First-principles data

HSE run on wurtzite AlN (P63mc), C on N's site next to Mg on Al's site, in its lowest form at each charge (remark: the pair may not be bound; not checked against measurements) finished: variation in defect formation energy with Fermi level at the top of the valence band, charge state -2, isotropic volume change of -1.5% = 190 meV, variation in defect formation energy with Fermi level at the top of the valence band, charge state -2, isotropic volume change of +1.5% = -190 meV, E_form(ε_biax = -2%) − E_form(ε_biax = 0), (001) plane, q = -2, EF = EV = 879 meV, E_form(ε_biax = +2%) − E_form(ε_biax = 0), (001) plane, q = -2, EF = EV = -950 meV, change in defect formation energy at -1% strain under uniaxial stress along [100] for charge state -2, most favorable orientation, Fermi level at the VBM = 169 meV, change in defect formation energy at +1% strain under uniaxial stress along [100] for charge state -2, most favorable orientation, Fermi level at the VBM = -172 meV
r2SCAN+rVV10 run on Si0.5Ge0.5(100) 2×1 with a single H bonded to each dimer atom, etch step (*Si)2(*SiH)GeF + HF(g) → (*Si)2GeF2 + *SiH2 (HF breaking the Ge-Si dimer bond), starting geometry around one Ge atom: Ge-F bond of 1.76 Å, Ge-Si bonds of 2.40, 2.41 and 2.45 Å, in a cell of 1.22 nm² (remark: not checked against measurements; one random arrangement of the alloy) finished: adsorption energy of the unreacted molecule (negative = exothermic) = -0.56 eV
rev-vdW-DF2//r2SCAN+rVV10 run on Ge(110), with one F on each top Ge atom, etch step (*Ge)(*GeF)GeF2 + Br(g) → (*Ge)GeBrF2 + *GeF• (Br• breaking the Ge-Ge chain bond; once the site has reacted with 1 F2), 1.36 nm² cell (remark: not checked against measurements; without the halogen atom's spin-orbit coupling) finished: reaction energy with the separated reactants as the zero of energy = -1.52 eV
r2SCAN + transition-state theory with a kT/h prefactor run on a regular N atom near the interface of Si3N4 on Si(001), 0.1 Å into the Si from interface 1, total charge +1, reaction: H in a bond of the channel → H on the interface's N (remark: one path at one site in one model; the products have a lower arrangement; not checked against measurements) finished: log10(k_reverse [s⁻¹]) at 125 °C, incl. ZPE = 0.6, log10(k_reverse [s⁻¹]) at 400 °C, incl. ZPE = 5.9
PBEsol ΔSCF on r2SCAN+rVV10 geometries run on amorphous HfO2 surface at a coverage of 6.7 OH per nm², C atom (in C12H33HfN4; bonded to 2 H, N and C; C-N 1.45 Å, C-C 1.52 Å; one of 3 alike) of reacted Hf(NEtMe)4 (turned into C12H33HfN4 (with H from the slab, on O)), adsorbate coverage of 0.42 per nm² (remark: not checked against measurements; one small patch, and a learned potential made the glass; other products may be lower) finished: C 1s XPS peak shift in binding energy, referenced to C with bonds to 2 H, N and C in Hf(NEtMe)4 vapour = -0.90 eV
HSE run on Ge4Se3S (P-1), interstitial W, an ordered alloy (remark: a lower state may be missing; spin-orbit coupling matters here, and is left out; less sure for a partly filled d or f shell; a charge may not be stable; this method missed its lab check) finished: (4+/3+) transition level above the valence band = 0.25 eV, (4+/3+) transition level below the conduction band = 1.21 eV, (3+/2+) triple donor level above the valence band = 0.40 eV, (3+/2+) triple donor level below the conduction band = 1.06 eV, (2+/+) double donor level above the valence band = 0.61 eV, (2+/+) double donor level below the conduction band = 0.85 eV
RPBE//r2SCAN+rVV10 run on solid PdCl2 (Pnnm), etch reaction PdCl2(s) + CH3CN(g) → PdCl2(CH3CN)(g) (remark: only r2SCAN+rVV10 has a lab check's verdict) finished: total reaction energy per atom removed = 0.46 eV
r2SCAN on HSE06 geometries run on Si2N2O (Cmc21), N on O's site next to O on N's site, charge +1, spin 1/2, about C1 symmetry, nucleus: N with 3 Si at 1.72 Å, 2.68 Å from the atom with the most spin finished: e²Qq/h (¹⁴N) = -1.69 MHz, local spin population from Voronoi analysis = 0.070 electrons